Computed values

Crystal, System, Method, Remark, Intensity-weighted average harmonic wavenumber [1/cm], Harmonic frequency with H replaced by D [1/cm]
α-cristobalite SiO₂(101) with a single-silanol density of 4.9 nm⁻², "band of the rock of CH3 bonded to Si (mixed with the antisymmetric Si-C stretch of CH3 bonded to Si; the 2nd highest in wavenumber of 3 such; 2 modes per cell) at the reacting site before the step O-SiMe3* + Sn(NMe2)4 → O-Sn(NMe2)3* + SiMe3(NMe2) (earlier: SiMe3(NMe2) binds at O-H and loses NMe2 as HNMe2), 1.6 nm² supercell", r2SCAN+rVV10, such values missed their lab check in r2SCAN+rVV10, 763, 621